r2SCAN molecular dynamics gives the recoil ejection of N from the surface of GaN(0001), with three Cl for every four top Ga atoms (kick along the outward normal to the N atom, which has 4 N-Ga bonds to the surface and lies 2.76 Å below the highest atom, 1.05 nm² cell at 0 K, one trajectory after a recoil of 12.44 eV) an outward normal displacement of N at t = 4.2 fs of 0.54 Å, an outward normal displacement of N at t = 8.77 fs of 1.07 Å, an outward normal displacement of N at t = 13.06 fs of 1.52 Å, an outward normal displacement of N at t = 19.04 fs of 2.05 Å, an outward normal displacement of N at t = 26.53 fs of 2.57 Å and an outward normal displacement of N at t = 36.09 fs of 3.06 Å.